We ran PBEsol on TaVSe5 (C2/m) and found that its mean distance from the Se site to its 2 nearest neighbours is 2.391 Å.

When Zn6S2Se3Te (Cm) is calculated with PET-OMat-S (machine-learned potential), the bulk modulus is 56 GPa.

When barium titanium tin oxide (Ba2TiSnO6) (Pmm2) is calculated with PBEsol, the calculated band gap is 1.71 eV.

When strontium lead chloride (SrPbCl4) (R-3m) is calculated with PBE, the lattice constant a is 4.992 Å, the lattice constant c is 24.37 Å, the density is 4.135 g/cm³, the mean distance to the nearest neighbour is 3.048 Å, the shortest distance from Cl to its first shell of neighbours is 3.043 Å and the longest distance from Cl to its first shell of neighbours is 3.057 Å.